SevenNet-0 (machine-learned potential) gives ZrSi3O8 [R3m] a heat of formation of -2.86 eV/atom.
DFT-PBE gives GaAl6As7 [#119] a heat of formation of -0.49 eV/atom.
PET-OMat-S (machine-learned potential) gives GeSi7 [P3m1] a heat of formation of 0.02 eV/atom.
PET-OMAD-S+D3(BJ) (machine-learned potential) predicts that CdI2-type silicon disulfide has a heat of formation of -0.82 eV/atom. As measured, SiS2 (Ibam) has a formation enthalpy of -250.6 kJ/mol (298 K).